DFT results

1. HfVNb2N4 [Pmm2], on the lattice of HfTiNb2N4: DFT (r2SCAN) average nearest-neighbor distance ⟨dNN⟩ 2.176 Å, average distance from the V site to its 6 nearest neighbors 2.154 Å
2. SeTeW [Cm], (001)-plane biaxial strain: +1.6%, cell clamped out of plane: rVV10 average nearest-neighbor distance ⟨dNN⟩ 2.644 Å, shortest Te–neighbor distance in the first coordination shell 2.752 Å, longest Te bond length in the first coordination shell 2.772 Å
3. HfScB2 [Pmc21], on the lattice of HfTiB2: DFT (PBEsol) average nearest-neighbor distance ⟨dNN⟩ 2.115 Å, average distance from the Sc site to its 6 nearest neighbors 2.432 Å
4. InNaS₂ [R3̄m], (0001)-plane biaxial strain: +2.4%, cell clamped out of plane: DFT (PBE) average nearest-neighbor distance ⟨dNN⟩ 2.765 Å, shortest In–neighbor distance in the first coordination shell 2.698 Å, longest In bond length in the first coordination shell 2.698 Å
5. ordered SnSe₀.₅Te₀.₅ [R3̄m], keeping the Ge₂SeTe lattice: DFT (PBEsol) average nearest-neighbor distance ⟨dNN⟩ 2.833 Å, average distance from the Sn site to its 6 nearest neighbors 2.868 Å
6. Ge3SiO8 [Cmmm], +1.5% biaxial strain in the (001) plane, other dimensions held: DFT (r2SCAN) average nearest-neighbor distance ⟨dNN⟩ 1.839 Å, shortest Ge–neighbor distance in the first coordination shell 1.875 Å, longest Ge bond length in the first coordination shell 1.952 Å
7. C₃Si [P4̄m2], (001)-plane biaxial strain: +2%, cell clamped out of plane: DFT (PBEsol) average nearest-neighbor distance ⟨dNN⟩ 1.710 Å, shortest Si–neighbor distance in the first coordination shell 1.844 Å, longest Si bond length in the first coordination shell 1.844 Å
8. PtMoSeTe3, sheet: DFT (r2SCAN) average nearest-neighbor distance ⟨dNN⟩ 2.626 Å, thickness excluding van der Waals radii 3.662 Å, cell parameter a 3.573 Å, b-axis length 6.227 Å, average distance from the Pt site to its 6 nearest neighbors 2.740 Å
9. Cd₂CuGaS₄ [Cm], keeping the CuCd₂GaSe₄ lattice: DFT (PBE) average nearest-neighbor distance ⟨dNN⟩ 2.424 Å, average distance from the S site to its 4 nearest neighbors 2.590 Å
10. AgCo [P6̄m2], -3.6% strain along [11̄00], no Poisson relaxation: DFT (PBEsol) average nearest-neighbor distance ⟨dNN⟩ 2.597 Å, shortest Ag–neighbor distance in the first coordination shell 2.597 Å, longest Ag bond length in the first coordination shell 2.711 Å
11. CdI₂, sheet, under an in-plane biaxial strain of +0.8%: DFT (PBEsol) average nearest-neighbor distance ⟨dNN⟩ 2.983 Å, thickness excluding van der Waals radii 3.381 Å, shortest I–neighbor distance in the first coordination shell 2.983 Å, longest I bond length in the first coordination shell 2.983 Å
12. Td-Te₂W, sheared by +1.5% between the [010] and [100] axes: PBE+D3(BJ) average nearest-neighbor distance ⟨dNN⟩ 2.743 Å, shortest Te–neighbor distance in the first coordination shell 2.711 Å, longest Te bond length in the first coordination shell 2.818 Å